Computed values

| Crystal | Space group | Theory | Remark | Result |
|---|---|---|---|---|
| IrLaRb3O6 | R-3c, No. 167 | r2SCAN | - | ρ 5.53 g/cm3; cohesive energy 4.61 eV/atom |
| PdZn7Sb16F64 | C2/m, No. 12 | rev-vdW-DF2 | - | enthalpy of formation -2.32 eV/atom |
| HfCr2O8 | Cmcm, No. 63 | HSE06 | - | computed bandgap energy 2.15 eV |
| La2OS2 | R-3m, No. 166 | r²SCAN+rVV10 | - | magnetization M 0.00 μB per atom |
| C12As4N12BrF31 | P1, No. 1 | HSE06+D3 | - | computed bandgap energy 4.94 eV |
| (130)-oriented Ba2BiO6As surface | Cmc2_1, No. 36 | r2SCAN | - | ionization potential (IP) 4.61 eV |
| Pd9B | P-31m, No. 162 | r2SCAN | the magnetic order is undecided | maximum on-site magnetic moment 0.17 μB; μ_0M_s 0.06 T; spin polarization ratio at the Fermi energy (absolute value) 23 %; energy change from FM to the most stable non-FM ordering 1 meV per magnetic atom |
| Zr4Sc5N10 | C2/m, No. 12 | r²SCAN+rVV10 | - | elongation of the equilibrium morphology 1; Wulff shape flatness 1.03; fraction of the Wulff shape covered by the predominant {hkl} family 33 %; average surface energy of the equilibrium crystal shape 1.58 J m⁻²; energy of formation of a 5 nm nanocrystal -1.891 eV/atom; sphericity Ψ of the equilibrium particle shape 0.81 |